Computed values

HSE06 on r2SCAN+rVV10 geometries gives CaTiO3 in its perovskite form ((001)-oriented film under -2% biaxial strain, space group Pm) (remark: not checked against measurements) a calculated band-gap energy of 4.19 eV. DFT-LDA gives Ruddlesden-Popper Ca2TiO4 ((001) film at +2% biaxial strain, space group P42/ncm) (remark: not checked against measurements) a calculated band-gap energy of 2.09 eV. HSE06 on r2SCAN+rVV10 geometries predicts that perovskite SrTiO3 with 1 Ba for Sr in 4 formula units ((001) film at +3% biaxial strain, space group Pmm2) (remark: not checked against measurements; for one orientation of the dopants; its symmetry isn't settled) has a calculated band-gap energy of 3.80 eV. DFT-LDA predicts that a 4-layer-thick MoS2 sheet with the atomic-plane sequence AbA BaB AcA CaC (stacking sequence read from the bottom up, capital letters denote anions) (remark: not checked against measurements) has a calculated band-gap energy of 0.84 eV.